According to r2SCAN+rVV10 with HSE06 band edges, cubic LiCl(100) on a cubic TlCl(100) substrate has a ΔE_v (LiCl relative to TlCl) of -2.58 eV and a ΔE_c (LiCl relative to TlCl) of 3.04 eV.

According to r2SCAN+rVV10 with HSE06 band edges, orthorhombic Pb3O4(100) on a cubic Si(111) substrate, coincidence cell 2 has a ΔE_v (Pb3O4 relative to Si) of -1.29 eV and a ΔE_c (Pb3O4 relative to Si) of -0.661 eV.

According to r2SCAN+rVV10 with HSE06 band edges, rhombohedral RbDyO2(10-11) on a tetragonal AgInS2(110) substrate (remark: 4f levels left out) has a ΔE_v (RbDyO2 relative to AgInS2) of -0.835 eV and a ΔE_c (RbDyO2 relative to AgInS2) of 2.75 eV.

At the r2SCAN+rVV10 with HSE06 band edges level, trigonal SnSe2(0001) on a triclinic Bi4O7(010) substrate shows a ΔE_v (SnSe2 relative to Bi4O7) of -0.422 eV and a ΔE_c (SnSe2 relative to Bi4O7) of -1.24 eV.

At the r2SCAN+rVV10 with HSE06 band edges level, orthorhombic YF3(010) on an orthorhombic KO(010) substrate, coincidence cell 2 shows a ΔE_v (YF3 relative to KO) of -6.56 eV and a ΔE_c (YF3 relative to KO) of -0.480 eV.

At the r2SCAN+rVV10 with HSE06 band edges level, rhombohedral Ga2O3(01-12) on an orthorhombic Si2N2O(100) substrate, coincidence cell 3 shows a ΔE_v (Ga2O3 relative to Si2N2O) of -2.77 eV and a ΔE_c (Ga2O3 relative to Si2N2O) of -4.79 eV.

At the r2SCAN+rVV10 with HSE06 band edges level, P63mc InN(10-10) on Pca21 Bi2MoO6(110) shows a ΔE_v (InN relative to Bi2MoO6) of 1.19 eV and a ΔE_c (InN relative to Bi2MoO6) of -1.17 eV.

According to r2SCAN+rVV10 with HSE06 band edges, orthorhombic Bi2Al4O9(010) on a tetragonal SnO2(100) substrate has a ΔE_v (Bi2Al4O9 relative to SnO2) of 1.35 eV and a ΔE_c (Bi2Al4O9 relative to SnO2) of 2.36 eV.

At the r2SCAN+rVV10 with HSE06 band edges level, cubic BAs(110) on a cubic CdTe(110) substrate shows a ΔE_v (BAs relative to CdTe) of 1.01 eV and a ΔE_c (BAs relative to CdTe) of 1.47 eV.

According to r2SCAN+rVV10 with HSE06 band edges, cubic CaF2(111) on a trigonal La2O3(01-11) substrate, coincidence cell 2 has a ΔE_v (CaF2 relative to La2O3) of -3.50 eV and a ΔE_c (CaF2 relative to La2O3) of 0.716 eV.

At the r2SCAN+rVV10 with HSE06 band edges level, orthorhombic SiSe2(010) on a tetragonal AgAlSe2(101) substrate shows a ΔE_v (SiSe2 relative to AgAlSe2) of -0.631 eV and a ΔE_c (SiSe2 relative to AgAlSe2) of -0.287 eV.

According to r2SCAN+rVV10 with HSE06 band edges, tetragonal ZnAl2Se4(100) on a cubic GaAs(100) substrate has a ΔE_v (ZnAl2Se4 relative to GaAs) of -1.63 eV and a ΔE_c (ZnAl2Se4 relative to GaAs) of 0.297 eV.

According to r2SCAN+rVV10 with HSE06 band edges, cubic GeTe(100) on a tetragonal HgCdTe2(001) [zincblende (100)] substrate has a ΔE_v (GeTe relative to HgCdTe2) of 0.730 eV and a ΔE_c (GeTe relative to HgCdTe2) of 0.579 eV.

At the r2SCAN+rVV10 with HSE06 band edges level, hexagonal ZnO(10-10) on an orthorhombic Zn2SnO4(101) [spinel (111)] substrate shows a ΔE_v (ZnO relative to Zn2SnO4) of 0.767 eV and a ΔE_c (ZnO relative to Zn2SnO4) of 0.473 eV.

According to r2SCAN+rVV10 with HSE06 band edges, GaSe(0001) [P-6m2] on a tetragonal CuPN2(110) substrate has a ΔE_v (GaSe relative to CuPN2) of 0.387 eV and a ΔE_c (GaSe relative to CuPN2) of -1.12 eV.

At the r2SCAN+rVV10 with HSE06 band edges level, orthorhombic GdScO3(100) on a cubic PbSe(110) substrate (remark: 4f levels left out) shows a ΔE_v (GdScO3 relative to PbSe) of -2.71 eV and a ΔE_c (GdScO3 relative to PbSe) of 3.26 eV.

According to r2SCAN+rVV10 with HSE06 band edges, tetragonal AgAlTe2(103) on a hexagonal WSe2(0001) substrate has a ΔE_v (AgAlTe2 relative to WSe2) of -0.234 eV and a ΔE_c (AgAlTe2 relative to WSe2) of 0.313 eV.

At the r2SCAN+rVV10 with HSE06 band edges level, orthorhombic SrCaSi(101) on a hexagonal BaAgP(10-10) substrate shows a ΔE_v (SrCaSi relative to BaAgP) of -0.430 eV and a ΔE_c (SrCaSi relative to BaAgP) of -0.324 eV.

At the r2SCAN+rVV10 with HSE06 band edges level, tetragonal Cu2CdSnTe4(001) on a cubic ZnTe(100) substrate shows a ΔE_v (Cu2CdSnTe4 relative to ZnTe) of -0.190 eV and a ΔE_c (Cu2CdSnTe4 relative to ZnTe) of -1.71 eV.

At the r2SCAN+rVV10 with HSE06 band edges level, rhombohedral AgScO2(0001) on a tetragonal CdAs2(110) substrate shows a ΔE_v (AgScO2 relative to CdAs2) of -0.509 eV and a ΔE_c (AgScO2 relative to CdAs2) of 2.10 eV.

According to r2SCAN+rVV10 with HSE06 band edges, rhombohedral CuAlO2(01-12) on a tetragonal Ca4P2O(001) substrate has a ΔE_v (CuAlO2 relative to Ca4P2O) of -1.61 eV and a ΔE_c (CuAlO2 relative to Ca4P2O) of -0.153 eV.

At the r2SCAN+rVV10 with HSE06 band edges level, trigonal AlAsO4(01-12) on a trigonal SiO2(01-11) substrate shows a ΔE_v (AlAsO4 relative to SiO2) of -0.274 eV and a ΔE_c (AlAsO4 relative to SiO2) of -1.91 eV.

At the r2SCAN+rVV10 with HSE06 band edges level, Pa-3 ZnSe2(100) on P63/mmc BN(0001) shows a ΔE_v (ZnSe2 relative to BN) of 1.48 eV and a ΔE_c (ZnSe2 relative to BN) of -2.38 eV.

According to r2SCAN+rVV10 with HSE06 band edges, rhombohedral CuGaO2(01-12) on a hexagonal MoSe2(0001) substrate, coincidence cell 2 has a ΔE_v (CuGaO2 relative to MoSe2) of -0.717 eV and a ΔE_c (CuGaO2 relative to MoSe2) of 0.322 eV.